{"formula": "monoclinic HfO2", "sg": "P21/c", "case": "Sn on Hf's site next to interstitial Li, charge 0, spin 1/2, about C1 symmetry, nucleus: Sn with 6 O at 2.05 to 2.45 Å and 1 Li at 2.40 Å, part of the defect and with the most spin", "xc": "PBEsol on HSE06 geometries", "remark": "this charge is never the stable one", "integrated spin magnetization in the atom's Voronoi volume [electrons]": 0.343}
{"formula": "monoclinic ZrO2", "sg": "P21/c", "case": "Al on Zr's site next to interstitial H, charge -1, spin 1/2, about C1 symmetry, nucleus: Zr with 7 O at 2.08 to 2.41 Å, with the most spin", "xc": "PBEsol on HSE06 geometries", "remark": "this charge is never the stable one", "integrated spin magnetization in the atom's Voronoi volume [electrons]": 0.252}
{"formula": "diamond-cubic germanium", "case": "In_{Ge}-V_{Ge}, at the measured lattice, charge -2, spin 1/2, about C2h symmetry, nucleus: Ge with 4 Ge at 2.44 to 2.45 Å, 4.13 Å from the atom with the most spin, mean of 4 alike, the lower in isotropic coupling's size of 2 such", "xc": "r²SCAN on HSE06 geometries", "remark": "probably depends on the cell's size; sensitive to the k-mesh", "integrated spin magnetization in the atom's Voronoi volume [electrons]": 0.019}
{"formula": "3C-SiC", "sg": "F-43m", "case": "Fe on Si's site, 3C polytype, charge +1, spin 1/2, about D2d symmetry, nucleus: Fe with 4 C at 1.89 to 1.90 Å, part of the defect and with the most spin", "xc": "r²SCAN on HSE06 geometries", "remark": "the ground state is unsure; may be spin-contaminated", "integrated spin magnetization in the atom's Voronoi volume [electrons]": 1.206}
{"formula": "c-elemental silicon", "case": "Au_{Si}-Se_{Si}, charge 0, spin 1/2, about Cs symmetry, nucleus: Se with 3 Si at 2.42 Å and 1 Au at 2.76 Å, part of the defect, 2.76 Å from the atom with the most spin", "xc": "HSE06 hybrid DFT", "remark": "sensitive to the k-mesh", "integrated spin magnetization in the atom's Voronoi volume [electrons]": 0.009, "integrated d spin density inside the atomic PAW sphere [electrons]": 0.002}
{"formula": "bixbyite yttrium sesquioxide", "case": "Ni_{Y} center, charge -2, spin 1/2, on the Y site with 6 O at a mean 2.28 Å, about C1 symmetry, nucleus: Ni with 3 O at 2.01 to 2.06 Å, part of the defect and with the most spin", "xc": "PBEsol on HSE06 geometries", "integrated spin magnetization in the atom's Voronoi volume [electrons]": 0.913}
{"formula": "α-quartz SiO2", "sg": "P3221", "case": "S on O's site next to a vacancy of O, charge +1, spin 1/2, about C1 symmetry, nucleus: S with 2 Si at 2.10 Å, part of the defect, 2.1 Å from the atom with the most spin", "xc": "DD-PBE0 on HSE06 geometries", "remark": "this charge is never the stable one", "integrated spin magnetization in the atom's Voronoi volume [electrons]": 0.102}
{"formula": "zircon-type ZrSiO₄", "case": "V_{O}-Hᵢ, charge 0, spin 1/2, about Cs symmetry, nucleus: Si with 4 O at 1.63 Å, 3.62 Å from the atom with the most spin", "xc": "DD-PBE0 on HSE06 geometries", "remark": "this charge is never the stable one", "integrated spin magnetization in the atom's Voronoi volume [electrons]": 0.007}
{"formula": "hexagonal lanthanum sesquioxide", "case": "Al_{La}-N_{O}, charge +2, spin 1/2, on the O site with 4 La at a mean 2.39 Å, about C1 symmetry, nucleus: La with 6 O at 2.31 to 2.70 Å and 1 N at 2.65 Å, 2.65 Å from the atom with the most spin", "xc": "DD-PBE0 on HSE06 geometries", "integrated spin magnetization in the atom's Voronoi volume [electrons]": 0.003}
{"formula": "HfZrO4", "sg": "Pc", "case": "La on Zr's site next to Ti on Hf's site, polar orthorhombic phase, Hf and Zr in alternate (001) planes, charge -2, spin 1/2, about C1 symmetry, nucleus: Ti with 7 O at 1.92 to 2.48 Å, part of the defect and with the most spin", "xc": "DD-PBE0 on HSE06 geometries", "integrated spin magnetization in the atom's Voronoi volume [electrons]": 0.893}